Simulation summary

Formula & Symmetry & Case & Functional & Bulk modulus [GPa] \\
\hline
LaPtAs & I41md & - & r2SCAN meta-GGA & 114 \\
Ta5W2 & I4/mmm & - & PET-OMAD-S (machine-learned potential) & 203 \\
Sc2PdCu & No. 225 & - & r2SCAN meta-GGA & 108 \\
Li7In & No. 2 & - & DFT-LDA & 23 \\
Hf2TaZrS8 & No. 156 & - & r²SCAN+rVV10 & 40 \\
V2Ni7 & No. 12 & - & SevenNet-l3i5 (machine-learned potential) & 206 \\
PtAg3 & No. 139 & fixed PtZn3 cell & r2SCAN meta-GGA & 334 \\
Ge2C & No. 20 & - & GFN1-xTB (tight binding) & 107 \\
Rb5CuO2Te & P4/mmm & - & DFT (PBEsol) & 22 \\
InPtAu6 & I4/mmm & - & DFT (PBEsol) & 172 \\
GaBr2 & No. 12 & - & r²SCAN+rVV10 & 16 \\
ordered MgSnP1.5Sb0.5 & No. 5 & - & MACE-MPA-0 (machine-learned potential) & 59 \\
Cu3Li & Pm-3m & - & SevenNet-0 (machine-learned potential) & 124 \\
Al2TaC2 & C2/c & - & HSE06 hybrid DFT & 181 \\
Rb2RuF6 & No. 164 & - & CHGNet 0.3.0 (machine-learned potential) & 24 \\
Au3GaTe4 & No. 121 & - & PET-OMat-S (machine-learned potential) & 49 \\
CoPdZrSi2 & No. 22 & chemically ordered, F222 & PET-OMat-S (machine-learned potential) & 164 \\
SrSbAsO6 & No. 163 & - & SevenNet-l3i5 (machine-learned potential) & 97 \\
Pd2Li13 & No. 2 & - & PET-OMat-S (machine-learned potential) & 19 \\
Ti2CoRuGe2 & Pmc21 & - & DFT (PBEsol) & 178 \\
MnGeBr4 & No. 12 & - & rVV10 & 22 \\
HgZn6S7 & No. 160 & - & Stillinger-Weber (force field) & 77 \\
Sr2PtPd3Ga4 & No. 115 & - & PET-OMat-S (machine-learned potential) & 76 \\
ordered In0.4Al0.6As0.8Sb0.2 & No. 44 & fixed Ga2Al3As4Sb cell & DFT (PBEsol) & 87 \\